Formula & Space group & System & Functional & Remark & Result \\
\hline
niobium sulfide (Nb5S2) & I4/mmm, No. 139 & (110) slab, film 11.8 angstroms in thickness & PBEsol & - & density of states within about 0.2 eV of the Fermi energy 0.794 states/eV per atom \\
Sr-Al-Sn compound Sr3Al2Sn2 & Immm, No. 71 & (100) slab, film 6.7 angstroms in thickness & r²SCAN & - & density of states within about 0.2 eV of the Fermi energy 0.849 states/eV per atom \\
Heusler TaCo2Ga & - & - & r²SCAN & - & density of states within about 0.2 eV of the Fermi energy 0.192 states/eV per atom; mean Fermi velocity ⟨v_F⟩ 5.024 10⁵ m/s; DOS spin polarization near E_F 99.81 %; maximum local spin moment 1.135 μB \\
Y-Ga-Al compound YGa3Al2 & P-3m1, No. 164 & (10-10) slab, film 7.8 angstroms in thickness & HSE06 & - & density of states within about 0.2 eV of the Fermi energy 0.289 states/eV per atom \\
Co-Pd-Ni compound Co2PdNi6 & C2/m, No. 12 & (001) slab, film 21.3 angstroms in thickness & HSE06 & - & density of states within about 0.2 eV of the Fermi energy 0.241 states/eV per atom; DOS spin polarization near E_F -13.24 %; maximum local spin moment 2.211 μB \\
Ca-La-Zn compound CaLa2Zn & Immm, No. 71 & (001) slab, film 6.1 angstroms in thickness & PBEsol & doubtful & density of states within about 0.2 eV of the Fermi energy 1.569 states/eV per atom \\
Ta-Ni compound TaNi5 & C2/m, No. 12 & - & vdW-DF3-opt2 & - & density of states within about 0.2 eV of the Fermi energy 0.788 states/eV per atom \\
silver rhodium bromide (Ag2RhBr6) & P-31m, No. 162 & nanosheet, 2L & rVV10 & - & density of states within about 0.2 eV of the Fermi energy 0.978 states/eV per atom \\
La-Ni-Zn compound LaNi2Zn5 & Immm, No. 71 & (010) slab, film 10.8 angstroms in thickness & PBEsol & - & density of states within about 0.2 eV of the Fermi energy 0.511 states/eV per atom \\
Hf-Mn-Fe compound Hf3Mn2Fe & P4/mmm, No. 123 & (101) slab, film 11.8 angstroms in thickness & HSE06 & - & density of states within about 0.2 eV of the Fermi energy 0.320 states/eV per atom; DOS spin polarization near E_F -30.37 %; maximum local spin moment 4.204 μB \\
HfZrS2Te2 & C2/m, No. 12 & nanosheet, 3L & rVV10 & - & density of states within about 0.2 eV of the Fermi energy 0.150 states/eV per atom \\
platinum selenide (PtSe2) & R-3m, No. 166 & - & rVV10 & - & density of states within about 0.2 eV of the Fermi energy 0.173 states/eV per atom \\
La-Ga-Al compound LaGa4Al & Cmcm, No. 63 & (110) slab, film 4.3 angstroms in thickness & SG4 & - & density of states within about 0.2 eV of the Fermi energy 0.505 states/eV per atom \\
Sr-Ca-Ni compound SrCaNi3 & P3m1, No. 156 & - & LDA & - & density of states within about 0.2 eV of the Fermi energy 0.887 states/eV per atom \\
Sc-Ti-Zn compound ScTi2Zn6 & P6/mmm, No. 191 & (10-10) slab, film 19.1 angstroms in thickness & r²SCAN+rVV10 & - & density of states within about 0.2 eV of the Fermi energy 0.885 states/eV per atom \\
strontium gold antimonide (Sr2Au2Sb) & Immm, No. 71 & (010) slab, film 9.9 angstroms in thickness & BLYP & doubtful & density of states within about 0.2 eV of the Fermi energy 0.342 states/eV per atom \\